Calculations on V_Si (q = 0) (site 6 of 7) in ordered Ge0.0625Si0.9375 (R3, No. 146) (32-atom simulation cell, Si-rich chemical potentials) with PET-OMAD-S (machine-learned potential) yield an E_f of 1.47 eV.